| crystal | system | theory | remark | result |
|---|---|---|---|---|
| F on O's site in amorphous InGaZnO4 (cooled at 270 K/ps) | at an O site originally bonded to Ga at 1.88 Å, In at 2.18 Å, Ga at 2.22 Å, In at 2.30 Å | r2SCAN | a learned potential made the glass; not checked against measurements; one site in one model; may include the glass's own relaxation; includes a lasting rearrangement of the glass | transition level below conduction band (+1/-1) -0.38 eV |
| N dopant at the O site of amorphous Ga-Zn-O with cation ratio Ga:Zn = 1:1 | site-averaged | r2SCAN | a learned potential made the glass; not checked against measurements, and a related check on crystals missed; a single hole may be bound too weakly | transition level below conduction band (+1/0) 1.48 eV; transition level below conduction band (0/-1) 0.84 eV; transition level above valence band (+1/0) 0.23 eV; transition level above valence band (0/-1) 0.87 eV |
| interstitial O in amorphous In-Zn oxide (In:Zn = 5:1) | mean over sites | HSE06 (relaxed in HSE06) | a learned potential made the glass; not checked against measurements, and a related check on crystals missed | transition level below conduction band (0/-1) 0.04 eV |
| interstitial O in amorphous In2O3 | at a site where it rests at charge 0 as a peroxide ion, with O bonded to In at 2.20 Å, In at 2.49 Å, In at 2.58 Å, In at 2.65 Å, and O bonded to In at 2.21 Å, In at 2.27 Å, In at 2.31 Å | HSE06 | a learned potential made the glass; not checked against measurements, and a related check on crystals missed; the RPA puts such levels lower in energy; one site in one model | transition level below conduction band (0/-2) 0.52 eV |